DFT results

zinc-blende gallium phosphide, point defect Cd_Ga by DD-RSH-CAM -> distance from the Cd atom to its nearest neighbour, P (charge 0) 2.45 Å, displacement of the Cd atom from the lattice site (charge 0) 0.04 Å, distance from the Cd atom to its nearest neighbour, P (charge -1) 2.46 Å, displacement of the Cd atom from the lattice site (charge -1) 0.03 Å